When Se on O's site in alpha-quartz SiO2 in P3221 (charge +1, spin 1/2, about C1 symmetry, nucleus: O with 2 Si at 1.62 to 1.63 Å, 3.25 Å from the atom with the most spin) is calculated with HSE, the l = 1 component of the spin population in the atom's PAW sphere is 0.012 electrons.
We ran HSE on As substituting for Hf (As<sub>Hf</sub>) in m-HfO<sub>2</sub> (charge 0, spin 1/2, about C1 symmetry, nucleus: O with 3 Hf at 2.12 to 2.19 Å, 2.46 Å from the atom with the most spin) (remark: this charge is never the stable one) and found that its l = 1 component of the spin population in the atom's PAW sphere is 0.108 electrons.
We ran HSE on As substituting for Al (As<sub>Al</sub>) in sapphire (Al<sub>2</sub>O<sub>3</sub>) (charge -1, spin 1/2, about C3 symmetry, nucleus: O with 3 Al at 1.79 to 1.89 Å, 2.59 Å from the atom with the most spin, mean of 3 alike) and found that its l = 1 component of the spin population in the atom's PAW sphere is 0.027 electrons.
We ran HSE on N on O's site in wurtzite ZnO in P63mc (charge +1, spin 1, about C1 symmetry, nucleus: O with 4 Zn at 1.96 to 1.98 Å, 3.14 Å from the atom with the most spin) (remark: this charge is never the stable one) and found that its l = 1 component of the spin population in the atom's PAW sphere is 0.030 electrons.
When O substituting for N adjacent to Mg substituting for Si (O<sub>N</sub>–Mg<sub>Si</sub>) in beta-Si<sub>3</sub>N<sub>4</sub> in P6<sub>3</sub>/m, hexagonal (charge +1, spin 1, on the N site with 3 Si at a mean 1.74 Å, about C1 symmetry, nucleus: N with 2 Si at 1.74 Å and 1 Mg at 1.97 Å, with the most spin) is calculated with HSE, the l = 1 component of the spin population in the atom's PAW sphere is 0.486 electrons.
We ran HSE on a missing Ga atom adjacent to Ge substituting for Ga (v<sub>Ga</sub>–Ge<sub>Ga</sub>) in hexagonal GaN (charge 0, spin 1, about C1 symmetry, nucleus: N with 3 Ga at 1.92 to 1.93 Å, 3.6 Å from the atom with the most spin) and found that its l = 1 component of the spin population in the atom's PAW sphere is 0.536 electrons.
We ran HSE on Li on Zn's site next to N on O's site in InGaZnO4 in P2/m (Ga and Zn ordered in rows, charge +3, spin 1/2, on the O site with 2 Ga and 2 Zn at a mean 1.99 Å, about C1 symmetry, nucleus: O with 1 N at 1.32 Å and 2 In at 2.22 to 2.46 Å, 1.32 Å from the atom with the most spin) and found that its l = 1 component of the spin population in the atom's PAW sphere is 0.147 electrons.
When a H interstitial adjacent to a H interstitial (H<sub>i</sub>–H<sub>i</sub>) in sinoite (Si<sub>2</sub>N<sub>2</sub>O) (charge +1, spin 1/2, about C1 symmetry, nucleus: O with 2 Si at 1.62 to 1.63 Å, 2.42 Å from the atom with the most spin) is calculated with HSE (remark: this charge is never the stable one), the l = 1 component of the spin population in the atom's PAW sphere is 0.017 electrons.